First-principles data

[TASK on r2SCAN+rVV10 geometries] hexagonal 2H-MoS2 (P63/mmc) with Mo sites 4.17% occupied by Fe (7.7×10²⁰ dopants/cm³), bulk layered crystal, periodic neutral dopants, undoped r2SCAN+rVV10 lattice, site symmetry mm2, no SOC (remark: not checked against measurements; another form is close in energy, and other methods may prefer it): mean energy of the minority-spin Fe d level in the conduction band relative to the VBM = 1.67 eV, minority-spin Fe d conduction-band level bottom above the VBM = 1.57 eV, minority-spin Fe d CB-resonance top, E − E_VBM = 1.78 eV, electron occupancy of the spin-down (minority) Fe d level in the conduction band = 0.0 %, share on Fe of the minority-spin Fe d level in the conduction band = 55 %